We ran PBE on MgZn6Se7 (R3m, No. 160) (+1.6% biaxial strain in (0001), no Poisson relaxation) and found that its mean distance to the closest neighbouring atom is 2.506 Å, its d_min(Se–first shell) is 2.496 Å and its d_max from Se to its first coordination shell is 2.618 Å.

When cubic perovskite strontium cobaltate (Pm-3m, No. 221) (ISPIN = 1) is calculated with PBEsol (remark: doubtful), the electronic density of states near the Fermi level (within about 0.4 eV) is 1.294 states/eV per atom.

When Pt3Pd5Ge8 (Pm) (-0.5% biaxial strain in the (100) plane) is calculated with PBE, the electronic density of states near the Fermi level (within about 0.4 eV) is 0.302 states/eV per atom, the strain-induced change in total energy is 0.509 meV atom⁻¹ and the mean in-plane normal stress in the tension-positive convention is -0.798 GPa.

We ran PBEsol on HfTaCN (P3m1) (P3m1 order with 25% unlike pairs) and found that its a-axis length is 3.047 Å, its c lattice constant is 5.735 Å, its D_calc is 13.88 g cm⁻³ and its mean distance to the closest neighbouring atom is 2.252 Å.

We ran PET-MAD-S 1.6 (machine-learned potential) on K2ZnSiSe4 (I-4, No. 82) (remark: without LO-TO splitting) and found that its highest optical phonon frequency at Γ is 411 cm^-1.

We ran GFN1-xTB (tight binding) on ordered MoS0.25Se1.75 (P3m1, No. 156) (remark: doubtful: it relaxed to a cell whose proportions differ from the given one's by over 8%) and found that its mean atomic volume is 20.0 Å³ per atom.

When NiCdO4 (Amm2, No. 38) is calculated with PBEsol, the net magnetization is 0.03 μ_B/atom.

When Ni2SnSi (Pmm2) (on the lattice of Ni2GeSi) is calculated with PBE, the mean distance to the closest neighbouring atom is 2.291 Å and the average distance from the Sn site to its 10 nearest neighbors is 2.598 Å.

When ordered Cd0.5Zn0.5S0.5Se0.5 (Pmc2_1, No. 26) (+2.4% strain along [010], no Poisson relaxation) is calculated with MACE-MPA-0 (machine-learned potential), the strain-induced change in total energy is 3.523 meV atom⁻¹ and the longitudinal stress in uniaxial tension (+) or compression (−) is 1.864 GPa.

We ran PBE on ordered Ba0.5Ca0.5F2 (P4/mmm, No. 123) and found that its εs is 10.6.

We ran PBE on Rb2CdHfSe4 (P-6m2, No. 187) (+1.5% isotropic strain within the (0001) plane) and found that its mean atomic volume is 36.5 Å³ per atom.

We ran SevenNet-l3i5+D3(BJ) (machine-learned potential) on Sn2Se3S (Cm) and found that its ΔHf is -0.41 eV/atom.

When KLaTi2O6 (Amm2, No. 38) is calculated with SevenNet-l3i5 (machine-learned potential), the lowest zone-centre optic mode frequency (negative when imaginary) is 59.70 cm^-1.

We ran PBE on MgZn4SeTe4 (Imm2) (+2.4% uniaxial strain along [001], other dimensions held) and found that its direction-averaged hole mass mh (harmonic mean) is 0.220 m_e, its strain-induced change in total energy is 2.942 meV atom⁻¹ and its longitudinal stress in uniaxial tension (+) or compression (−) is 1.424 GPa.

We ran PBE on cubic perovskite magnesium metastannate and found that its lowest zone-centre optic mode frequency (negative when imaginary) is -250.3 cm^-1 and its average ε∞ is 4.348.

When BiSbSe3 (Immm, No. 71) is calculated with PBEsol, the ΔHf is -0.13 eV/atom.